Simulation summary

[r2SCAN with HSE06 band edges] Ba₂Zr₇O₁₆ (#148), Ba vacancy, Δμ at the growth limit of lowest defect ΔH_f: defect formation energy with E_F halfway between the VBM and CBM = 0.12 eV
[DFT (r2SCAN)] Rh₂O₃ (001) surface (#60), a half layer of O termination above O and Rh, from the bulk band edges: valence band maximum below the vacuum level = 6.37 eV